| crystal | symmetry | case | functional | remark | result |
|---|---|---|---|---|---|
| Au2CuAlTe4 | #39 | - | MS-B86bl | - | density of states within about 0.4 eV of the Fermi level 0.520 states/eV per atom |
| Mo4Ru6CoNi | Cm | -0.75% uniaxial strain along [001] | GGA-PBEsol | - | density of states within about 0.4 eV of the Fermi level 1.025 states/eV per atom; energy relative to the unstrained cell 0.803 meV/atom; uniaxial stress, positive in tension -2.434 GPa |
| CaRhIn | Pnma | - | HSE | - | density of states within about 0.4 eV of the Fermi level 0.425 states/eV per atom |
| C10H4Bi2S2 | #14 | -1% biaxial strain in the (001) plane | PBEsol+D3(BJ) | - | density of states within about 0.4 eV of the Fermi level 0.093 states/eV per atom |
| Ti4PbN2 | Cmcm | on the lattice of Ti4GeN2 | GGA-PBEsol | - | density of states within about 0.4 eV of the Fermi level 0.461 states/eV per atom |
| Sc3TiO2 | #194 | at 6 GPa | GGA-PBEsol | - | density of states within about 0.4 eV of the Fermi level 0.667 states/eV per atom |
| CrPd5Te | P4/mmm | at 8 GPa | GGA-PBEsol | - | density of states within about 0.4 eV of the Fermi level 0.749 states/eV per atom; largest spin moment on one atom 3.153 μB |
| Hf2ZrNbS8 | #156 | at 8 GPa | r2SCAN+rVV10 | - | density of states within about 0.4 eV of the Fermi level 0.224 states/eV per atom |
| PdPbS | #29 | - | BEEF-vdW | - | density of states within about 0.4 eV of the Fermi level 0.357 states/eV per atom |
| Pd4Mg3Al | #123 | P4/mmm order with 33% unlike pairs | AM05 | - | density of states within about 0.4 eV of the Fermi level 0.364 states/eV per atom |
| Cu2ZnGeSTe3 | Cm | - | optPBE-vdW | - | density of states within about 0.4 eV of the Fermi level 0.153 states/eV per atom |
| In3AsS3 | #11 | - | GGA-PBEsol | - | density of states within about 0.4 eV of the Fermi level 0.181 states/eV per atom; shear modulus (Hill average) 26.84 GPa; Young's modulus (Hill average) 69.16 GPa; Poisson's ratio (Hill average) 0.288; longitudinal speed of sound in a polycrystal 4.100 km/s; transverse speed of sound in a polycrystal 2.236 km/s |
| L12 PuAl3 | - | +1.5% biaxial strain in the (001) plane | r²SCAN | - | density of states within about 0.4 eV of the Fermi level 0.924 states/eV per atom; energy relative to the unstrained cell 3.850 meV/atom; mean in-plane stress, positive in tension 2.264 GPa |
| SbB2N3 | P63/m | - | LDA | - | density of states within about 0.4 eV of the Fermi level 0.486 states/eV per atom |
| Ga3B4N6As | #160 | - | OFR2 | - | density of states within about 0.4 eV of the Fermi level 0.039 states/eV per atom |
| MnCoPd2Ni8 | #2 | +1.6% biaxial strain in the (001) plane | HSE | doubtful | density of states within about 0.4 eV of the Fermi level 0.245 states/eV per atom |
| Zn3TlFeO6 | #160 | - | EV93 | - | density of states within about 0.4 eV of the Fermi level 0.324 states/eV per atom; spin polarisation near the Fermi level -48.01 %; largest spin moment on one atom 2.735 μB |
| Zr6FeIn5 | #71 | - | GGA-PBEsol | - | density of states within about 0.4 eV of the Fermi level 0.821 states/eV per atom; spin polarisation near the Fermi level 5.36 %; shear modulus (Hill average) 46.15 GPa; Young's modulus (Hill average) 120.8 GPa; largest spin moment on one atom 1.948 μB; Poisson's ratio (Hill average) 0.309 |
| W2Sn3S3Se7 | P3m1 | - | TPSS | - | density of states within about 0.4 eV of the Fermi level 0.292 states/eV per atom |
| Al5Te6 | #12 | - | optB88-vdW | - | density of states within about 0.4 eV of the Fermi level 0.281 states/eV per atom |
| Ir3NiSi2 | Fmmm | - | GGA-PBEsol | - | density of states within about 0.4 eV of the Fermi level 0.669 states/eV per atom; energy relative to the P-4m2 order 13.18 meV/atom |
| Co2PdSe4 | P1 | Cm order | HSEsol | - | density of states within about 0.4 eV of the Fermi level 0.278 states/eV per atom |
| Pd8CuAuIn6 | #139 | - | GAM | - | density of states within about 0.4 eV of the Fermi level 0.341 states/eV per atom |
| MnRhCoAl | #215 | - | r²SCAN | - | density of states within about 0.4 eV of the Fermi level 0.586 states/eV per atom; spin polarisation near the Fermi level 8.46 %; shear modulus (Hill average) 96.83 GPa; Young's modulus (Hill average) 243.0 GPa; highest zone-centre vibration of the computed cell 353.5 cm⁻¹; largest spin moment on one atom 3.754 μB |